First-principles data

We ran HSE06 on Te on O's site in monoclinic HfO2 in P21/c (on the O site with 3 Hf neighbours at a mean 2.08 Å, net spin 0 μB at charge 0 and 1 μB at charge -1) (remark: the host also self-traps holes; such energies were too low in their lab check) and found that its vertical emission energy for recombination of a valence band hole with the defect in charge state -1 is 4.47 eV.